Calculated properties

Al in place of Ti in the a-HfO₂ stack between TiN(111) electrodes, with an added 5.2 O/nm², outermost electrode layer at interface 1, site coordinated by 3 N + 3 O, 8.6×10¹³ cm⁻² by LAK (remark: one site in one model) => q_B(Al), the net Bader charge 2.57 e
α-AlF₃(112̄0), top Al atom (originally bonded to 5 F) carrying 2 Me2amd (the surface has 2 F fewer; Me2amd = N,N'-dimethylacetamidinate), surface unit cell of 1.39 nm² by r2SCAN+rVV10 => Bader atomic charge of Al 2.62 e, total net charge on the ligands (Bader) -1.56 e, outward displacement of the Al atom 0.22 Å, bond length from the Al atom to its nearest bonded surface atom 1.79 Å, CN of Al to the surface (remaining bonds, excluding ligands) 4
fluorinated α-Al₂O₃ (0001) surface with an F coverage of 10.2 nm⁻², top Al atom (originally bonded to 3 F and 3 O) carrying 1 hfac (the surface has 1 F fewer), reconstructed surface, 1.37 nm² cell by r2SCAN+rVV10 (remark: the starting site has a lower form; the surface has many rebuilt forms, and lower ones may exist) => Bader atomic charge of Al 2.61 e, total net charge on the ligands (Bader) -0.88 e, outward displacement of the Al atom -0.07 Å, bond length from the Al atom to its nearest bonded surface atom 1.78 Å, CN of Al to the surface (remaining bonds, excluding ligands) 4
Al on Mo's site in a stack of monoclinic HfO2(010) between Mo(110) electrodes, outermost electrode layer at interface 1, site coordinated by 10 Mo + 1 O, 9.4×10¹³ cm⁻² by DFT-HSE06 (remark: one site in one model) => q_B(Al), the net Bader charge 1.17 e
glassy AlOF, top Al atom (originally bonded to 4 F and 2 O) carrying 2 Me2amd (the surface has 2 F fewer; Me2amd = N,N'-dimethylacetamidinate), reconstructed surface, 1.39 nm² cell by r2SCAN+rVV10 (remark: a state may be metastable; one site of one small amorphous model) => Bader atomic charge of Al 2.59 e, total net charge on the ligands (Bader) -1.60 e, outward displacement of the Al atom 0.11 Å, bond length from the Al atom to its nearest bonded surface atom 1.80 Å, CN of Al to the surface (remaining bonds, excluding ligands) 4